DFT results

Q: What does ωB97M-V//r2SCAN+rVV10 give for the etch reaction 1/2 Sc2O3(s) + 3 CH3OH(g) → Sc(OCH3)3(g) + 1.5 H2O(g) of periodic bulk crystal of Sc2O3 in Ia-3 (remark: only r2SCAN+rVV10 has a lab check's verdict)?
A: The overall reaction energy per atom removed is 2.84 eV.